At the LAK level, a neutral tin-on-germanium antisite defect (site 2 of 5) in Ge<sub>5</sub>Sn in #156 (calculated in a cell of 24 atoms) shows a N(E) within ~0.4 eV of E<sub>F</sub> of 0.031 states/eV per atom.
According to r2SCAN, the neutral silicon vacancy in CSiZr<sub>2</sub> in #26 (calculated in a cell of 32 atoms) has a N(E) within ~0.4 eV of E<sub>F</sub> of 0.362 states/eV per atom.
At the PBE level, indium at the tungsten position in PtS<sub>3</sub>TeW in #156 (1 in every 4 substituted) shows a N(E) within ~0.4 eV of E<sub>F</sub> of 0.666 states/eV per atom.
According to PBE, Al<sub>5</sub>Co<sub>2</sub>IrNi<sub>2</sub> in #160 has a N(E) within ~0.4 eV of E<sub>F</sub> of 0.502 states/eV per atom, a DOS spin polarization near E<sub>F</sub> of -9.40 % and a maximum local spin moment of 0.642 μ_B.
At the r2SCAN level, Ge substituting for Si (next to 1 Mo, 6 Si, 4 Ti and 1 W) in Ti2WMoSi4 in Pmm2 (under +1.5% of biaxial strain in the (001) plane (on the ordered crystal's own axes), 6.25% Ge) shows a N(E) within ~0.4 eV of E<sub>F</sub> of 0.401 states/eV per atom.
According to PBE, body-centered cubic vanadium metal has a N(E) within ~0.4 eV of E<sub>F</sub> of 1.573 states/eV per atom.
According to vdW-DF-cx, neutral interstitial boron in MoPt<sub>2</sub>Si<sub>3</sub> in #26 (calculated in a cell of 24 atoms) has a N(E) within ~0.4 eV of E<sub>F</sub> of 0.306 states/eV per atom.
According to r2SCAN, HfN (hafnium(III) nitride) in #71 has a N(E) within ~0.4 eV of E<sub>F</sub> of 0.284 states/eV per atom.
According to PBE, an isolated sheet of Cu<sub>4</sub>OS<sub>3</sub> (remark: doubtful: the average over energy may be far from the value at the Fermi level itself, and can even change the other way) has a N(E) within ~0.4 eV of E<sub>F</sub> of 0.418 states/eV per atom.
According to r2SCAN+SOC, the neutral gallium vacancy (5-fold site) in CuGa<sub>3</sub>La in #107 (calculated in a cell of 25 atoms) has a N(E) within ~0.4 eV of E<sub>F</sub> of 0.371 states/eV per atom.
At the optB88-vdW level, In<sub>4</sub>Pb<sub>3</sub>Sn in #121 shows a N(E) within ~0.4 eV of E<sub>F</sub> of 0.553 states/eV per atom.
According to r2SCAN, Ga substituting for Ge (next to 2 Ge and 2 Si) in CGe4Si7 in Cm (12.5% Ga) has a N(E) within ~0.4 eV of E<sub>F</sub> of 0.106 states/eV per atom.
According to PBEsol, P<sub>4</sub>TlY<sub>3</sub> in #221 has a N(E) within ~0.4 eV of E<sub>F</sub> of 0.286 states/eV per atom.
According to PBE, strontium at the lanthanum position (8-fold site) in La<sub>5</sub>Pb<sub>3</sub> in #193 (1 in every 20 substituted) has a N(E) within ~0.4 eV of E<sub>F</sub> of 1.030 states/eV per atom.
According to rSCAN, Al<sub>3</sub>NiRu<sub>2</sub> in #65 has a N(E) within ~0.4 eV of E<sub>F</sub> of 0.271 states/eV per atom.
According to PW91, MoN<sub>2</sub>Nb in #25 has a N(E) within ~0.4 eV of E<sub>F</sub> of 0.391 states/eV per atom.